Calculations on Mn₃NiSi₄ (R3) with GGA-PBEsol yield a ΔHf of -0.6 eV atom⁻¹.
With PBE0, we obtain for CaSiF₆ (R-3) (-1% strain applied along the [0001] axis) a calculated band gap of 10.5 eV.